First-principles data

cubic TiF3 in Pm-3m, Ru substituting for Ti (Ru(Ti)), 1 out of 8 by BLYP (remark: doubtful: it includes the strain energy of another functional's geometry) → energy of substitution 6.6 eV
chi-WCo3, Sr substituting for W (Sr(W)), 1 out of 6 by PBEsol → energy of substitution 4.5 eV
trigonal NbSnS3Se in P3m1, As substituting for S (As(S)) (site 6 of 6), 1 out of 18 by r2SCAN-L (remark: doubtful: it includes the strain energy of another functional's geometry) → energy of substitution 1.4 eV
L12 AuCu3 in Pm-3m, Ti substituting for Au (Ti(Au)), 1 out of 8 by r2SCAN+D3(BJ) (remark: doubtful) → energy of substitution 0.2 eV